formula & symmetry & method & result \\
\hline
AgSO4·H2O & P-1, #2 & r2SCAN meta-GGA & B/G 2.14; longitudinal speed of sound 3.89 km/s; transverse wave speed cT 2.09 km/s; Debye sound velocity vD 2.33 km/s; T_Debye 310 K; glass limit of κ_lat 0.90 W/(m·K) \\
CsBi2Br7 & P-1 & r2SCAN+rVV10 & B/G 2.22; longitudinal speed of sound 2.21 km/s; transverse wave speed cT 1.17 km/s; Debye sound velocity vD 1.31 km/s; T_Debye 118 K; glass limit of κ_lat 0.23 W/(m·K) \\
NaSr2YF8 & I-4m2 & r2SCAN meta-GGA & electric field gradient Vzz at Na -0.193 ×10²¹ V/m²; Na quadrupolar asymmetry parameter ηQ 0.00; magnitude of CQ(Na) 0.485 MHz; highest nuclear quadrupole resonance frequency of sodium 0.243 MHz; electric field gradient Vzz at Y -0.199 ×10²¹ V/m²; Y quadrupolar asymmetry parameter ηQ 0.00 \\
BaCuCrS3 & P21/m & r2SCAN meta-GGA & energy separation to the next valence band of the same spin 0.00 eV \\